DFT results

We ran PW6B95-D3(BJ)//ωB97X-D3(BJ) on an intermediate of the gas-phase oxidative addition Ru(cod)(CO)2 + H2 → RuH2(cod)(CO)2 (singlet, with both the old and the new bonds; cod: 1,5-cyclooctadiene) (remark: not checked against measurements) and found that its enthalpy at 298 K with respect to the infinitely separated reactants is -39.7 kJ/mol.
We ran PW6B95-D3(BJ)//ωB97X-D3(BJ) on the entrance-channel complex of the gas-phase Ru(CO)$_{3}$ + CH$_{4}$ → RuH(CH$_{3}$)(CO)$_{3}$ oxidative addition (S = 0) (remark: not checked against measurements) and found that its enthalpy at 298 K with respect to the infinitely separated reactants is -52.4 kJ/mol.
When the pre-reaction adduct HF·Si(O)(OSiH$_{3}$)$_{2}$ that goes on to form SiF(OH)(OSiH$_{3}$)$_{2}$ in the gas phase (singlet; second reactant: a molecular model of a silanone, which is an Si=O; surface modeled: silica) is calculated with PBE0-D3(BJ)//ωB97X-D3(BJ) (remark: not checked against measurements), the enthalpy at 298 K with respect to the infinitely separated reactants is -57.9 kJ/mol.
When the product complex of the gas-phase reaction Al(CH3)3 + SiH(NH2)3 → AlH(CH3)2 + Si(CH3)(NH2)3 (singlet; second reactant: a molecular model of a hydride on nitride; surface modeled: silicon nitride) is calculated with PBE0-D3(BJ)//ωB97X-D3(BJ) (remark: not checked against measurements), the enthalpy at 298 K with respect to the infinitely separated reactants is -120.9 kJ/mol.
We ran PW6B95-D3(BJ)//ωB97X-D3(BJ) on an intermediate of the gas-phase ligand exchange Ni(CH2CHCH2)2 + AlCl3 → Ni(CH2CHCH2)Cl + Al(CH2CHCH2)Cl2 (singlet, with both the old and the new bonds) (remark: not checked against measurements) and found that its enthalpy at 298 K with respect to the infinitely separated reactants is -111.3 kJ/mol.
We ran PBE0-D3(BJ)//ωB97X-D3(BJ) on the reactant complex of the gas-phase insertion AlH(CH3)2 + SiCl2 → AlH(SiCl2CH3)(CH3) (singlet) (remark: not checked against measurements) and found that its enthalpy at 298 K with respect to the infinitely separated reactants is -138.6 kJ/mol.
We ran PW6B95-D3(BJ)//ωB97X-D3(BJ) on the reactant complex of the gas-phase reaction HfCl4 + SiF(OH)(OSiH3)2 → Hf(OSiF(OSiH3)2)Cl3 + HCl (singlet; second reactant: a molecular model of a silanol beside a fluoride; surface modeled: silica) (remark: not checked against measurements) and found that its enthalpy at 298 K with respect to the infinitely separated reactants is -76.0 kJ/mol.
We ran PBE0-D3(BJ)//ωB97X-D3(BJ) on the product-side complex on the gas-phase ligand-exchange pathway from HfCl$_{4}$ + AlI$_{3}$ to HfCl$_{3}$I + AlClI$_{2}$ (S = 0) (remark: not checked against measurements) and found that its enthalpy at 298 K with respect to the infinitely separated reactants is -83.4 kJ/mol.
When the reactant complex of the gas-phase oxidative addition NiCl2 + H2O → NiH(OH)Cl2 (triplet) is calculated with PBE0-D3(BJ)//ωB97X-D3(BJ) (remark: not checked against measurements), the enthalpy at 298 K with respect to the infinitely separated reactants is -79.0 kJ/mol.
When the product complex for the gas-phase ligand-exchange reaction RhCl(PF3)2 + Zn(C2H5)2 → Rh(C2H5)(PF3)2 + Zn(C2H5)Cl (multiplicity: singlet) is calculated with ωB97M-V//ωB97X-D3(BJ) (remark: not checked against measurements), the enthalpy at 298 K with respect to the infinitely separated reactants is -166.2 kJ/mol.
When an intermediate in the gas-phase exchange of ligands between AlH(CH$_{3}$)$_{2}$ and AlI$_{3}$ to give AlH(CH$_{3}$)I and Al(CH$_{3}$)I$_{2}$ (singlet state, old and new bonds both present) is calculated with PW6B95-D3(BJ)//ωB97X-D3(BJ) (remark: not checked against measurements), the enthalpy at 298 K with respect to the infinitely separated reactants is -106.6 kJ/mol.
When the prereaction complex for HF(g) + Si(OCH$_{3}$)(OSiH$_{3}$)$_{3}$(g) → Si(OH)(OSiH$_{3}$)$_{3}$(g) + CH$_{3}$F(g) (singlet; second reactant: a molecular model of a methoxy group; surface modeled: silica) is calculated with PBE0-D3(BJ)//ωB97X-D3(BJ) (remark: not checked against measurements), the enthalpy at 298 K with respect to the infinitely separated reactants is -34.9 kJ/mol.
We ran PBE0-D3(BJ)//ωB97X-D3(BJ) on an intermediate in the gas-phase exchange of ligands between HfCl$_{4}$ and BH$_{3}$ to give HfHCl$_{3}$ and BH$_{2}$Cl (singlet state, old and new bonds both present) (remark: not checked against measurements) and found that its enthalpy at 298 K with respect to the infinitely separated reactants is -87.1 kJ/mol.
When an intermediate in the gas-phase addition of BCl$_{3}$ to WOCl$_{4}$ to form W(BCl$_{2}$O)Cl$_{5}$ (singlet state, old and new bonds both present) is calculated with ωB97M-V//ωB97X-D3(BJ) (remark: not checked against measurements), the enthalpy at 298 K with respect to the infinitely separated reactants is 15.8 kJ/mol.
When the product complex (PC) for the silylation Rh(CH$_{2}$CHCH$_{2}$)$_{3}$(g) + Si$_{2}$H$_{6}$(g) → Rh(CH$_{2}$CHCH$_{2}$)$_{2}$(SiH$_{3}$)(g) + SiH$_{3}$CH$_{2}$CHCH$_{2}$(g) (S = 0) is calculated with r2SCAN-D4//ωB97X-D3(BJ) (remark: not checked against measurements), the enthalpy at 298 K with respect to the infinitely separated reactants is -59.8 kJ/mol.
When the product-side complex on the gas-phase ligand-exchange pathway from GaF$_{3}$ + TiCl$_{4}$ to GaClF$_{2}$ + TiCl$_{3}$F (S = 0) is calculated with PW6B95-D3(BJ)//ωB97X-D3(BJ) (remark: not checked against measurements), the enthalpy at 298 K with respect to the infinitely separated reactants is -156.9 kJ/mol.
When the reactant complex of the gas-phase reaction Ru(dmbd)(CO)2 + Si(OH)(NH2)3 → RuH(OSi(NH2)3)(dmbd)(CO)2 (singlet; second reactant: a molecular model of a silanol on nitride; surface modeled: silicon nitride; dmbd: 2,3-dimethylbutadiene) is calculated with PBE0-D3(BJ)//ωB97X-D3(BJ) (remark: not checked against measurements), the enthalpy at 298 K with respect to the infinitely separated reactants is -114.1 kJ/mol.
We ran PBE0-D3(BJ)//ωB97X-D3(BJ) on the prereaction complex for the insertion RhCl(CO)$_{2}$(g) + SiF$_{2}$(g) → Rh(SiClF$_{2}$)(CO)$_{2}$(g) (S = 0) (remark: not checked against measurements) and found that its enthalpy at 298 K with respect to the infinitely separated reactants is -157.6 kJ/mol.
When the product complex of the gas-phase protolysis Ni(CH2CHCH2)Cp + HI → NiCpI + CH3CHCH2 (S = 0) is calculated with r2SCAN-D4//ωB97X-D3(BJ) (remark: not checked against measurements), the enthalpy at 298 K with respect to the infinitely separated reactants is -125.1 kJ/mol.
We ran r2SCAN-D4//ωB97X-D3(BJ) on the reactant complex of the gas-phase abstraction Rh(acac)3 + OH → Rh(CH3C(O)CHC(CH2)O)(acac)2 + H2O (doublet; acac: acetylacetonate) (remark: not checked against measurements) and found that its enthalpy at 298 K with respect to the infinitely separated reactants is -57.0 kJ/mol.
We ran PBE0-D3(BJ)//ωB97X-D3(BJ) on the reactant complex of the gas-phase ligand exchange RhF6 + SiH2Cl2 → RhClF5 + SiH2ClF (quartet) (remark: not checked against measurements) and found that its enthalpy at 298 K with respect to the infinitely separated reactants is -73.8 kJ/mol.
When the prereaction complex for MoOCl$_{4}$(g) + SiH(OSiH$_{3}$)$_{3}$(g) → MoH(O)Cl$_{3}$(g) + SiCl(OSiH$_{3}$)$_{3}$(g) (singlet; second reactant: a molecular model of a hydride; surface modeled: silica) is calculated with r2SCAN-D4//ωB97X-D3(BJ) (remark: not checked against measurements), the enthalpy at 298 K with respect to the infinitely separated reactants is -34.8 kJ/mol.
We ran ωB97M-V//ωB97X-D3(BJ) on an intermediate in the gas-phase exchange of ligands between MoO$_{2}$F$_{2}$ and AlH(CH$_{3}$)$_{2}$ to give MoH(O)$_{2}$F and Al(CH$_{3}$)$_{2}$F (singlet state, old and new bonds both present) (remark: not checked against measurements) and found that its enthalpy at 298 K with respect to the infinitely separated reactants is -137.7 kJ/mol.
We ran r2SCAN-D4//ωB97X-D3(BJ) on the reactant complex of the gas-phase insertion NbH3Cp2 + SiH2 → NbH2(SiH3)Cp2 (singlet) (remark: not checked against measurements) and found that its enthalpy at 298 K with respect to the infinitely separated reactants is -119.2 kJ/mol.